Computed values

## C6H13ClN2 (space group Cmc21), at 3 GPa
MACE-MPA-0+D3(BJ) (machine-learned potential) results
remark: doubtful: it relaxed to a cell whose proportions differ from the given one's by over 8%; without LO-TO splitting
maximum zone-center phonon frequency (no LO-TO splitting): 3096 cm⁻¹

## MoFe2AuN (space group P4/mmm)
PET-OMat-S (machine-learned potential) results
remark: without LO-TO splitting
maximum zone-center phonon frequency (no LO-TO splitting): 545 cm⁻¹

## Ta2Cr2AlC3 (space group P63/mmc)
MACE-MPA-0 (machine-learned potential) results
remark: without LO-TO splitting
maximum zone-center phonon frequency (no LO-TO splitting): 629 cm⁻¹

## FeCo4Pt6Zn (space group Pmm2)
SevenNet-l3i5 (machine-learned potential) results
remark: without LO-TO splitting
maximum zone-center phonon frequency (no LO-TO splitting): 284 cm⁻¹

## WP4 (space group C2/c)
GGA-PBEsol results
remark: without LO-TO splitting
maximum zone-center phonon frequency (no LO-TO splitting): 537 cm⁻¹

## HfNbAg (space group I4mm)
MACE-MPA-0 (machine-learned potential) results
remark: without LO-TO splitting
maximum zone-center phonon frequency (no LO-TO splitting): 173 cm⁻¹

## ordered Al0.5Ga0.5S (space group Cm)
SevenNet-l3i5+D3(BJ) (machine-learned potential) results
remark: without LO-TO splitting
maximum zone-center phonon frequency (no LO-TO splitting): 421 cm⁻¹

## magnesium dichloride, sheet
HSE12s results
remark: without LO-TO splitting
maximum zone-center phonon frequency (no LO-TO splitting): 402 cm⁻¹